When monoclinic ZrNbMo₂N₄ (P2/m) (under biaxial strain of -0.75% in the (001) plane) is calculated with DFT (PBEsol), the longest distance from N to its first shell of neighbours is 2.256 Å and the strain normal to the (001) plane is 0.354 %.
When monoclinic HfFe₅Sn₂Ge₂ (Cm) is calculated with r2SCAN meta-GGA, the net moment is 1.14 μB/atom.